Simulation summary

When lanthanum cerium tin oxide (LaCe2SnO) (P4/mmm) is calculated with DFT-HSE06 (remark: doubtful: the reference from which the result counts may be unsound), the E_form is -1.9 eV atom⁻¹. When cobalt ruthenium palladium germanide (CoRu2PdGe4) (Pm) is calculated with DFT-PBEsol, the E_form is -0.3 eV atom⁻¹. We ran DFT (LDA) on C12H32N2Se9 (C2) (remark: doubtful: it includes the strain energy of another functional's geometry) and found that its E_form is -0.1 eV atom⁻¹. We ran DFT-PBEsol on gallium aluminum arsenide (Ga4Al3As7) (P1) and found that its E_form is -0.4 eV atom⁻¹. When In4C2SSe (I-4) is calculated with MS2, the E_form is 0.2 eV atom⁻¹. When Y12AlSn3 (P4/mmm) is calculated with DFT-PBEsol, the E_form is -0.4 eV atom⁻¹. We ran DFT-PBEsol on the Hf-Pt-In compound Hf4Pt2In5 (P2/m) and found that its E_form is -0.5 eV atom⁻¹. We ran DFT-HSE06 on the Au-Ga compound AuGa (P21/m) and found that its E_form is -0.2 eV atom⁻¹.